Formula; Space group; Theory; Remark; E_f [eV per atom]; expt.
In7GaS8; Pm; DFT (PBEsol); doubtful: it relaxed to a cell whose proportions differ from the given one's by over 8%; -0.55; -
Sb2SnTe3Se2; P1; DFT-LDA; doubtful: it includes the strain energy of another functional's geometry; -0.01; -
Ta2WSi2; P4/mbm; r2SCAN meta-GGA; -; -0.45; -
UHg2; P6/mmm; MS-B86bl; doubtful: it includes the strain energy of another functional's geometry; 0.11; formation enthalpy = -3.9 kcal/mol, or -0.0564 eV/atom